Simulation summary

Crystal  Symmetry  Functional  Remark  Result
monoclinic HoPmNa2Se4  P2/m  r2SCAN+rVV10  -  conduction-band effective mass 0.52 m₀
hexagonal Zn3Cu2La  P6/mmm  r2SCAN meta-GGA  metallic, and in good metals electrons carry most of the heat  electronic thermal conductivity from the Wiedemann–Franz law at 300 K 39 W/mK; ratio of bulk modulus to shear modulus 2.13; speed of longitudinal sound waves 4.46 km s⁻¹; transverse wave speed c_T 2.40 km s⁻¹; mean sound speed 2.68 km s⁻¹; θ_D 311 K; minimum lattice thermal conductivity κ_min 0.78 W/mK